Calculated properties

ordered Mg0.2Cd0.8S0.6Se0.4 in R3m by PET-MAD-S 1.6 (machine-learned potential) (remark: without LO-TO splitting) → top optical phonon 368 cm-1
RbNa2Au3Bi2 in R-3m by LDA → volume 25.7 Å³/atom
ordered Ta0.5Nb0.5C(11-20) surface in R3m, 7.7 Å slab by r2SCAN+SOC (remark: doubtful: it includes the strain energy of another functional's geometry) → surface energy 3.52 J/m2
Ba8Sr2Ca in P-1, neutral Ba vacancy (next to 7 Ba and 1 Sr), 33-atom cell by PBEsol → density of states within about 0.4 eV of the Fermi level 1.508 states/eV per atom
NiAs-type TiSe in P63/mmc, Cu substituting for Ti, 1 in 18 by r²SCAN → density of states within about 0.4 eV of the Fermi level 0.734 states/eV per atom
ordered Hg0.8Mg0.2Se0.8Te0.2 in Imm2 by PET-MAD-S 1.6+D3(BJ) (machine-learned potential) → volume 29.8 Å³/atom
Nb2W6Mo3(100) surface in C2/m, 14.2 Å slab by BEEF-vdW (remark: doubtful: it includes the strain energy of another functional's geometry) → surface energy 3.55 J/m2
SrMg2H6 in P4/mmm, neutral point defect V_H (site 3 of 3), cell size N_atoms = 72 by PBEsol → net spin moment of the cell 1 μB, largest spin moment on one atom 0.026 μB
CoNi3Cu2 in Pmn21 by HSE06 → net moment 0.72 μB/atom
Pb2SSe in Cmmm, Sn substituting for Pb (next to 2 S and 4 Se), 3.12% Sn by HSE06 (remark: doubtful: the cells may differ in a second way, such as a distortion that only some of them made, so their differences needn't come from the stated change) → lattice constant a 8.614 Å, lattice constant b 12.12 Å, lattice constant c 8.593 Å, mean distance from the doped site to its 6 nearest neighbours 3.025 Å, change in volume per atom 0.223 %
ZnTiO3 in Cmc21, (110) surface, 11.8 Å film by HISS (remark: doubtful: it includes the strain energy of another functional's geometry) → surface energy 1.16 J/m2
TaNb2W8(110) surface in C2/m, 9.3 Å slab by PET-MAD-S 1.6 (machine-learned potential) → surface energy 3.68 J/m2